First-principles data

Mo(CO)6 adsorbed on hydroxylated rutile SnO2(110), with 4.7 terminal OH and 4.7 bridging OH per nm², coverage 0.78 per nm², intact | r2SCAN+rVV10 | minimum non-bonding separation of adsorbate O from surface H 2.41 Å
Hf(MeCp)2Me(OMe) adsorbed on β-Si3N4(0001) with 6.0 F and 6.0 NH per nm², 0.67 intact molecules per nm² | r2SCAN+rVV10 | minimum non-bonding separation of adsorbate O from surface H 2.38 Å | maximum change in Hf–C bond length upon adsorption -0.032 Å | maximum change in Hf–O bond length upon adsorption 0.026 Å
SiMe3(OEt) adsorbed on Si(100)-(2×1), with one H on each dimer atom, coverage 0.85 per nm², intact | r2SCAN+rVV10 | minimum non-bonding separation of adsorbate O from surface H 2.64 Å
SiMe3(OEt) adsorbed on Si0.5Ge0.5(100)-(2×1), with one H on each dimer atom, 0.82 intact molecules per nm² | r2SCAN+rVV10 (remark: one random arrangement of the alloy) | minimum non-bonding separation of adsorbate O from surface H 2.59 Å